{"formula": "Si(100)-(2×1) passivated with one F per dimer atom (two per dimer)", "case": "etch step (*Ge)SiF3 + *Ge-F → *Ge + *Ge + SiF4(g) (SiF4 leaving, with a neighbour's F; once the site has reacted with 2 F2; Ge in place of two of the site's Si neighbours), 1.18 nm² slab cell", "xc": "transition-state theory on rev-vdW-DF2//r2SCAN+rVV10", "remark": "r2SCAN+rVV10 missed its lab check on barriers", "lg(k/s⁻¹) for passage over the barrier at 25 °C": 4.0, "lg(k/s⁻¹) for passage over the barrier at 250 °C": 7.8, "lg(k/s⁻¹) for passage over the barrier at 600 °C": 9.9}